DFT results

Bi in place of Si at the interface of C49-TiSi2(021) on Si(110), 1.19×10¹⁴ per cm² by DFT-r2SCAN (remark: the contact is strongly strained; the reference site may not be converged; an idealized interface; this method failed its lab check) → solute segregation energy ΔE<sub>seg</sub> referenced to a bulk-like site in Si -1.60 eV, segregation energy from bulk C49-TiSi<sub>2</sub> -2.23 eV, impurity energy difference between bulk C49-TiSi<sub>2</sub> and bulk Si, E(C49-TiSi<sub>2</sub>) − E(Si) 0.63 eV
substitutional As on the Si site at the Ti<sub>3</sub>SiC<sub>2</sub>(0001)/4H-SiC(0001) interface, 3.05 x 10^14 cm^-2 by DFT-HSE06 (remark: the reference site may not be converged; a lone dopant may differ; an idealized interface; the same calculation in r2SCAN failed its lab check on Si and Ge) → ΔE<sub>seg</sub> from 4H-SiC -1.90 eV, E<sub>seg</sub> (relative to bulk Ti<sub>3</sub>SiC<sub>2</sub>) 2.05 eV, E<sub>seg</sub>(from bulk 4H-SiC) − E<sub>seg</sub>(from bulk Ti<sub>3</sub>SiC<sub>2</sub>) -3.95 eV
NiSi<sub>2</sub>(001)/Si(001) interface with Sb substituted for Si, 1.69 x 10^14 cm^-2 by DFT-HSE06 (remark: an idealized interface; the same calculation in r2SCAN failed its lab check) → solute segregation energy ΔE<sub>seg</sub> referenced to a bulk-like site in Si -0.27 eV, E<sub>seg</sub> (relative to bulk NiSi<sub>2</sub>) -1.15 eV, impurity energy in bulk NiSi<sub>2</sub> relative to bulk silicon 0.88 eV
SiO<sub>2</sub>/Si(001) graded interface with Te substituted for Si, 1.69 x 10^14 cm^-2 by DFT-r2SCAN (remark: another sort of site lies lower; a lone dopant may differ; an idealized interface; this method failed its lab check) → solute segregation energy ΔE<sub>seg</sub> referenced to a bulk-like site in Si -0.99 eV, dopant-induced potential step at the SiO<sub>2</sub>/Si interface (positive when SiO<sub>2</sub> bands rise relative to Si) -0.09 eV
beryllium substituted for germanium or silicon at the interface of Si<sub>0.75</sub>Ge<sub>0.25</sub> grown on Si(001), 1.69 x 10^14 cm^-2 by DFT-r2SCAN (remark: the alloy is an ordered stand-in) → solute segregation energy ΔE<sub>seg</sub> referenced to a bulk-like site in Si -0.29 eV, E<sub>seg</sub> (relative to bulk Si<sub>0.75</sub>Ge<sub>0.25</sub>) 0.05 eV, impurity energy in bulk Si<sub>0.75</sub>Ge<sub>0.25</sub> relative to bulk silicon -0.33 eV
F in an interstitial site at the interface of a CoSi<sub>2</sub>(001) film with a Si<sub>0.5</sub>Ge<sub>0.5</sub>(001) substrate, 1.62 x 10^14 cm^-2 by DFT-HSE06 (remark: another sort of site lies lower; the contact is strongly strained; a lone dopant may differ; an idealized interface; the same calculation in r2SCAN failed its lab check) → E<sub>seg</sub> (relative to bulk Si<sub>0.5</sub>Ge<sub>0.5</sub>) -1.35 eV, E<sub>seg</sub> (relative to bulk CoSi<sub>2</sub>) -1.99 eV, energy of partitioning from Si<sub>0.5</sub>Ge<sub>0.5</sub> into CoSi<sub>2</sub> 0.65 eV
S in place of Ge or Si at the interface of Si on Si0.75Ge0.25(001), 1.66×10¹⁴ per cm² by DFT-HSE06 (remark: the alloy is an ordered stand-in) → E<sub>seg</sub> (relative to bulk Si<sub>0.75</sub>Ge<sub>0.25</sub>) 0.01 eV, solute segregation energy ΔE<sub>seg</sub> referenced to a bulk-like site in Si -0.06 eV, energy of transfer from bulk Si<sub>0.75</sub>Ge<sub>0.25</sub> to bulk silicon 0.07 eV
thallium substituted for germanium or silicon at the interface of Si<sub>0.5</sub>Ge<sub>0.5</sub> grown on Si(110), 0.6 x 10^14 cm^-2 by DFT-r2SCAN (remark: the alloy is an ordered stand-in) → solute segregation energy ΔE<sub>seg</sub> referenced to a bulk-like site in Si -0.16 eV, E<sub>seg</sub> (relative to bulk Si<sub>0.5</sub>Ge<sub>0.5</sub>) 0.02 eV